Simulation summary

Crystal, Symmetry, Method, Strongest IR peak position [cm⁻¹], Integrated molar absorption coefficient of the strongest IR band [km/mol], Total infrared absorption intensity [km/mol], Frequency of the highest polar LO mode [cm⁻¹], experimental value
InCuF6, #148, r2SCAN and HSE06, 522, 951, 2186, 621, -
Pd3NiCaO8, #166, r2SCAN+U and HSE06, 529, 4935, 7416, 647, -
B1 rubidium fluoride, -, r2SCAN, 158, 268, 268, 273, zone-centre LO phonon = 286 cm⁻¹ (infrared reflectivity oscillator fit)
CuY4O7, #12, r2SCAN and HSE06, 321, 1831, 9642, 684, -
Pr2O2Te, I4/mmm, r2SCAN, 344, 2749, 4249, 532, -
gallia, #60, r2SCAN, 314, 675, 3651, 708, -
Ba5P2OS, #36, r2SCAN+rVV10 and r2SCAN, 145, 883, 5294, 378, -
trigonal elemental selenium, -, r2SCAN+rVV10 and r2SCAN, 144, 21.5, 30.6, 222, -
germanium monotelluride, #62, r2SCAN+rVV10 and r2SCAN, 135, 235, 421, 185, -
CaMgNiF6, P-31c, r2SCAN+U and HSE06, 397, 974, 2225, 561, -
ZnCd3Te4, #121, r2SCAN+rVV10 and r2SCAN, 146, 400, 1007, 187, -
BS, P-3m1, r2SCAN+rVV10 and r2SCAN, 652, 338, 342, 707, -